First-principles data

When CsAgFe2Te4 (No. 3) is calculated with r2SCAN+rVV10, the energy of formation is -0.35 eV per atom.